First-principles data

NiNbGe (space group P$\bar{6}$2m, #189); PET-OMat-S (machine-learned potential); lowest zone-centre optic mode frequency (negative when imaginary) 68.43 cm^-1
AgLuBaSe$_{3}$ (space group Cmcm, #63); HSE06; lowest zone-centre optic mode frequency (negative when imaginary) 42.36 cm^-1
RaLi$_{2}$GeSe$_{4}$ (space group I$\bar{4}$2m, #121), (001) plane strained biaxially by +0.8%; PET-MAD-S 1.6 (machine-learned potential); lowest zone-centre optic mode frequency (negative when imaginary) 53.16 cm^-1
SnSrSc$_{2}$O$_{6}$ (space group R3, #146); SevenNet-0 (machine-learned potential); lowest zone-centre optic mode frequency (negative when imaginary) 112.1 cm^-1
RhHf$_{3}$ (space group Fm$\bar{3}$m, #225); r2SCAN; lowest zone-centre optic mode frequency (negative when imaginary) 108.9 cm^-1; electronic mean free path at T = 300 K 1.669 nm
Al$_{5}$N$_{2}$As$_{3}$ (space group Imm2, #44); MACE-MPA-0 (machine-learned potential) (remark: doubtful: it relaxed to a cell whose proportions differ from the given one's by over 8%); lowest zone-centre optic mode frequency (negative when imaginary) 78.47 cm^-1
Al3PAs2 (space group Imm2); PBEsol; lowest zone-centre optic mode frequency (negative when imaginary) 92.18 cm^-1; average electronic part of the relative permittivity 9.099; average lattice thermal conductivity at 300 K 43.54 W/m·K; direction-averaged lattice contribution to the thermal conductivity at 300 K with every element isotopically pure 43.54 W/m·K; direction-averaged n(0) 3.016
Cs$_{2}$GeCl$_{2}$Br$_{2}$ (space group I4/mmm, #139); SevenNet-0 (machine-learned potential); lowest zone-centre optic mode frequency (negative when imaginary) -120.6 cm^-1
oxygen (O) (space group P4$_{2}$/mnm, #136), at p = 4.5 GPa; rVV10 (remark: doubtful: two programs disagree under rVV10); lowest zone-centre optic mode frequency (negative when imaginary) 72.79 cm^-1
TiCu$_{3}$NaS$_{4}$ (space group P$\bar{4}$3m, #215); PET-OMat-S (machine-learned potential); lowest zone-centre optic mode frequency (negative when imaginary) 81.65 cm^-1; average lattice thermal conductivity at 300 K 1.649 W/m·K; direction-averaged lattice contribution to the thermal conductivity at 300 K with every element isotopically pure 1.654 W/m·K
TiNbCuAl3 (space group R3m); PET-OMAD-S (machine-learned potential); lowest zone-centre optic mode frequency (negative when imaginary) 100.3 cm^-1
tetragonal BaEu4Sc (space group P4/mmm); PET-OMat-S (machine-learned potential); lowest zone-centre optic mode frequency (negative when imaginary) 33.47 cm^-1
AlNi$_{2}$Nb (space group P6$_{3}$/mmc, #194); PBEsol; lowest zone-centre optic mode frequency (negative when imaginary) 118.5 cm^-1
TaSiP$_{2}$ (space group Amm2, #38); PET-OMAD-S (machine-learned potential); lowest zone-centre optic mode frequency (negative when imaginary) 134.4 cm^-1
LaYMn2Ru2P4 (space group C222); HSE06; lowest zone-centre optic mode frequency (negative when imaginary) 113.3 cm^-1
TlRb$_{2}$PO$_{4}$ (space group Imm2, #44); r2SCAN; lowest zone-centre optic mode frequency (negative when imaginary) 24.63 cm^-1; average electronic part of the relative permittivity 3.018; direction-averaged n(0) 1.737
HfSrP$_{2}$O$_{8}$ (space group P$\bar{3}$m1, #164); r2SCAN+D3(BJ); lowest zone-centre optic mode frequency (negative when imaginary) -49.92 cm^-1; average electronic part of the relative permittivity 2.903; direction-averaged n(0) 1.704; signed birefringence (n$_{ε}$ − n$_{ω}$) 0.007
Sn$_{3}$SSe$_{5}$ (space group R3, #146), [1$\bar{1}$00]–[11$\bar{2}$0] shear strain: +2.4%; rVV10; lowest zone-centre optic mode frequency (negative when imaginary) 54.59 cm^-1
3C-silicon carbide (space group F$\bar{4}$3m, #216), [110]–[001] shear strain: +0.75%; PBEsol; lowest zone-centre optic mode frequency (negative when imaginary) 782.4 cm^-1; average electronic part of the relative permittivity 7.070; direction-averaged n(0) 2.659; vs experimental value: unstrained SiC (3C, F-43m): electronic permittivity 6.52 (index squared extrapolated to zero photon energy, refractive index extrapolation); unstrained SiC (zincblende, F-43m): refractive index 2.6
NiV$_{5}$ (space group P2/m, #10), (001) plane strained biaxially by +1.5%; PBEsol (remark: doubtful: it relaxed to a cell whose proportions differ from the given one's by over 8%); lowest zone-centre optic mode frequency (negative when imaginary) 140.5 cm^-1
In$_{2}$LiSbTe$_{2}$ (space group I$\bar{4}$m2, #119), (110) plane strained biaxially by -0.75%; r2SCAN; lowest zone-centre optic mode frequency (negative when imaginary) 39.09 cm^-1
Pb$_{4}$CGe$_{3}$ (space group P$\bar{4}$m2, #115), (001) plane strained biaxially by -3%; r2SCAN; lowest zone-centre optic mode frequency (negative when imaginary) 25.37 cm^-1
Zr2Sn2PtS10 (space group P-3m1), at 1.5 GPa; rVV10; lowest zone-centre optic mode frequency (negative when imaginary) 19.23 cm^-1
AlSb (space group P63/mmc), +2% biaxial strain in the (0001) plane; MACE-MPA-0 (machine-learned potential); lowest zone-centre optic mode frequency (negative when imaginary) 93.35 cm^-1